Simulation summary

r²SCAN predicts that LiBa2Fe2N3 [C2/c] (at 600 K) has a lattice thermal conductivity (k_L) of 1.7 W/mK, an isotope-pure lattice thermal conductivity (LTC) of 1.7 W/mK, a lattice thermal conductivity of a polycrystal with 100 nm grains of 1.5 W/mK, a phononic thermal diffusivity of 0.75 mm²/s, a C_V per unit volume of 2.29 MJ/(m³ K) and an anharmonic phonon linewidth as a percentage of phonon frequency (weighted by heat capacity) of 4.9.

r²SCAN predicts that LaAcO2Te [I4mm] (at 600 K) has a lattice thermal conductivity along the a axis of 3.8 W/mK, a b-direction phonon thermal conductivity k_ph of 3.8 W/mK and a lattice thermal conductivity along [001] of 1.5 W/mK.

r2SCAN+rVV10 predicts that LaCuSe2 [P2/m] (at 300 K) has a lattice thermal conductivity along the a axis of 1.6 W/mK, a b-direction phonon thermal conductivity k_ph of 2.4 W/mK and a lattice thermal conductivity along [001] of 1.9 W/mK.

r2SCAN+rVV10 predicts that VP2S6 [P1] (evaluated at temperature T = 600 K) has a lattice thermal conductivity (k_L) of 3.4 W/mK, an isotope-pure lattice thermal conductivity (LTC) of 3.4 W/mK, a lattice thermal conductivity of a polycrystal with 100 nm grains of 2.5 W/mK, a phononic thermal diffusivity of 1.8 mm²/s, a C_V per unit volume of 1.86 MJ/(m³ K) and an anharmonic phonon linewidth as a percentage of phonon frequency (weighted by heat capacity) of 2.7.

r²SCAN predicts that Sm2Tc2O7 [Fd-3m] (at 600 K) has a lattice thermal conductivity (k_L) of 2.2 W/mK, an isotope-pure lattice thermal conductivity (LTC) of 2.2 W/mK, a lattice thermal conductivity of a polycrystal with 100 nm grains of 1.8 W/mK, a phononic thermal diffusivity of 0.72 mm²/s, a C_V per unit volume of 3.06 MJ/(m³ K) and an anharmonic phonon linewidth as a percentage of phonon frequency (weighted by heat capacity) of 7.2.

r2SCAN+rVV10 gives SrAl2Se4 [Cccm] (evaluated at temperature T = 300 K) a lattice thermal conductivity along the a axis of 4.3 W/mK, a b-direction phonon thermal conductivity k_ph of 1.9 W/mK and a lattice thermal conductivity along [001] of 1.8 W/mK.

r²SCAN predicts that YMnAlS4 [Imma] (evaluated at temperature T = 600 K) has a lattice thermal conductivity (k_L) of 1.9 W/mK, an isotope-pure lattice thermal conductivity (LTC) of 1.9 W/mK, a lattice thermal conductivity of a polycrystal with 100 nm grains of 1.4 W/mK, a phononic thermal diffusivity of 1.0 mm²/s, a C_V per unit volume of 1.89 MJ/(m³ K) and an anharmonic phonon linewidth as a percentage of phonon frequency (weighted by heat capacity) of 6.9.

r²SCAN predicts that In4GeS4 [Pa-3] (evaluated at temperature T = 300 K) has a lattice thermal conductivity (k_L) of 4.2 W/mK, an isotope-pure lattice thermal conductivity (LTC) of 4.2 W/mK, a lattice thermal conductivity of a polycrystal with 100 nm grains of 1.5 W/mK, a phononic thermal diffusivity of 2.8 mm²/s, a C_V per unit volume of 1.48 MJ/(m³ K) and an anharmonic phonon linewidth as a percentage of phonon frequency (weighted by heat capacity) of 1.1.

r²SCAN predicts that SrCaCu2F8 [I-4] (evaluated at temperature T = 300 K) has a lattice thermal conductivity along the a axis of 2.0 W/mK, a b-direction phonon thermal conductivity k_ph of 2.0 W/mK and a lattice thermal conductivity along [001] of 1.5 W/mK.

r²SCAN predicts that L12 FePt3 [Pm-3m] (at 600 K) (remark: metallic, and in good metals electrons carry most of the heat; by PBEsol, their part is 33 W/(m K) at 300 K; the lattice part leaves out scattering by electrons, so may be too high) has a lattice thermal conductivity (k_L) of 2.6 W/mK, an isotope-pure lattice thermal conductivity (LTC) of 2.6 W/mK, a lattice thermal conductivity of a polycrystal with 100 nm grains of 2.1 W/mK, a phononic thermal diffusivity of 0.92 mm²/s, a C_V per unit volume of 2.80 MJ/(m³ K) and an anharmonic phonon linewidth as a percentage of phonon frequency (weighted by heat capacity) of 4.1.

r2SCAN+rVV10 predicts that Sr2GaSbSe5 [Cmc21] (at 600 K) has a lattice thermal conductivity along the a axis of 1.1 W/mK, a b-direction phonon thermal conductivity k_ph of 0.44 W/mK and a lattice thermal conductivity along [001] of 0.51 W/mK.

r2SCAN+U predicts that MgVSi2O6 [C2/c] (evaluated at temperature T = 300 K) has a lattice thermal conductivity along the a axis of 8.1 W/mK, a b-direction phonon thermal conductivity k_ph of 7.5 W/mK and a lattice thermal conductivity along [001] of 12 W/mK.